We ran DFT-PBEsol on BaAg2GeSSe3 [Cm] (uniaxial [100] strain of -2.25%, laterally clamped) and found that its calculated band gap is 0.00 eV.
When SrPb5Te6 [C2/m] is calculated with DD-r²SCANH, the calculated band gap is 1.61 eV.
We ran DFT (r2SCAN) on SrO3 [P-42_1m] and found that its calculated band gap is 2.90 eV.
When C16H8N2 [P-1] (under 3 GPa) is calculated with r²SCAN+D3(BJ), the calculated band gap is 1.25 eV.
We ran AM05 on Li2GaMnSe4 [P2/m] (spins ferromagnetic) and found that its calculated band gap is 0.00 eV.
When FeNi4Zn2Sn [P4/mmm] is calculated with hybrid DFT (HSE06) (remark: not the ground state), the calculated band gap is 0.00 eV.
When Sr2HfPtO6 [Fm-3m] (under 10 GPa) is calculated with hybrid DFT (HSE06), the calculated band gap is 3.91 eV.
We ran r²SCAN0 on C12H4Br4O2 [P2_1/c] (under 4 GPa) and found that its calculated band gap is 2.01 eV.
We ran hybrid DFT (HSE06) on BaIrO2 [Cmcm] (-1% equibiaxial strain in (010)) and found that its calculated band gap is 0.00 eV.
When Cs3RbRhO4 [Cm] (+1.8% [010]/[100] shear strain) is calculated with hybrid DFT (HSE06), the calculated band gap is 2.41 eV.
When Al4NP2As [P3m1] (at 7.5 GPa) is calculated with hybrid DFT (HSE06), the calculated band gap is 0.82 eV.
We ran DFT-PBEsol on Sr2TiRuO6 [Fm-3m] and found that its calculated band gap is 0.00 eV.
When YBrClI [P-1] (under uniaxial strain of -1% in the [010] direction) is calculated with RS-DDH, the calculated band gap is 4.15 eV.
When 1T-platinum(IV) sulfide (+3% (10-10) biaxial strain, out-of-plane dimension fixed) is calculated with HSE06+D3, the calculated band gap is 1.35 eV. In the lab, unstrained PtS2 (P-3m1) shows a band gap of 0.95 eV.
When Al5GaNP3As2 [Pm] is calculated with PBEsol+D3(BJ) (remark: doubtful: the gap is so narrow that the bands may be crossed or inverted), the calculated band gap is 0.09 eV.
We ran GW (G0W0 from PBEsol) on C18Br6 [Fdd2] (under 3 GPa) and found that its calculated band gap is 2.10 eV.